Calculated properties

* Al4GaSb4As (Imm2): PET-MAD-S 1.6 (machine-learned potential) Debye temperature derived from elastic moduli 286.3 K
* CaCu2 (Imma): HSE06 Debye temperature derived from elastic moduli 283.7 K
* rhombohedral ordered Mg<sub>0.8</sub>Zn<sub>0.2</sub>S<sub>0.6</sub>Se<sub>0.4</sub> (R3m): PBEsol Debye temperature derived from elastic moduli 293.8 K
* rhombohedral CGaW<sub>2</sub> (R3m): PBEsol Debye temperature derived from elastic moduli 358.9 K